DFT results

Compound, System, Theory, Remark, Surface stress along the cell's 5.04 Å edge (positive if tensile) [N/m], Surface stress perpendicular to the cell's 5.04 Å edge (positive if tensile) [N/m], Magnitude of the shear surface stress along the cell's 5.04 Å edge [N/m]
isolated slab with 7 metal-atom layers built from bulk ferroelectric Pca21 HfO2 in the (110) orientation, "polar axis along c, clean surfaces", r2SCAN+rVV10, not checked against measurements, -1.89, 3.76, 0.82